Calculated properties

formula; symmetry; functional; remark; energy of mixing from Ge2COS and Si2COS in the Cc structure [meV/atom]
SiGe3C2O2S2; P1; r2SCAN0; doubtful: it includes the strain energy of another functional's geometry; -9.314
Si3GeC2O2S2; P1; LAK; doubtful: it includes the strain energy of another functional's geometry; 4.484
SiGeCOS; Cc; r2SCAN0; doubtful: it includes the strain energy of another functional's geometry; 5.965